DFT results

- Cl–H bond scission in adsorbed HCl to give adatoms on oxygen-precovered Mo(110) (10.7 O atoms/nm²), 1.12 nm² of surface per periodic cell: harmonic transition-state theory on optB88-vdW//rev-vdW-DF2 (remark: the same calculation in rev-vdW-DF2 missed its lab check on clean surfaces' barriers; an adsorbed state may be short-lived; the layer has a lower arrangement that the search missed; the saddle is mainly another motion than the bond's breaking) log10 of the forward rate constant in s⁻¹ at 200 °C 9.6, log10 of the forward rate constant in s⁻¹ at 300 °C 10.1, log10 of the forward rate constant in s⁻¹ at 400 °C 10.5
- formation of CHC* and adsorbed atomic carbon from CCHC* on ruthenium (0001) precovered with O at an areal density of 3.9 at./nm², 1.02 nm² of surface per periodic cell: harmonic transition-state theory on RPBE//rev-vdW-DF2 (remark: the barrier may be too high, as the path starts above the reactants' lowest state) log10 of the forward rate constant in s⁻¹ at 200 °C 0.1, log10 of the forward rate constant in s⁻¹ at 300 °C 2.5, log10 of the forward rate constant in s⁻¹ at 400 °C 4.2, base-10 logarithm of the per-site reverse rate constant in s⁻¹ at 300 °C and unit coverages 5.7